Compound  Symmetry  Functional  Result
orthorhombic Cd2ZnSe3  Imm2  r²SCAN+rVV10  mass per unit volume 5.56 g cm⁻³; decomposition energy (negative if stable) 8 meV per atom; cohesive energy Ec 2.83 eV atom⁻¹
tetragonal La2Ru2Sn  P4/mbm  DFT-r2SCAN  formation energy -0.39 eV atom⁻¹